diffusive transport of titanium in the bulk of copper by RPBE (remark: the same calculation in r2SCAN missed its lab check) => E$_m$ of the Ti–vacancy complex on Cu sites 0.63 eV